{"compound": "monoclinic Mg₂Zn", "space_group": "No. 12", "method": "MACE-MPA-0 (machine-learned potential)", "enthalpy of formation [eV per atom]": -0.04}
{"compound": "monoclinic Mo₄SSe₇", "space_group": "No. 8", "system": "sheet, 2-layer", "method": "r2SCAN+rVV10", "directional harmonic mean hole mass ⟨1/m_h*⟩⁻¹ [m_e]": 1.313}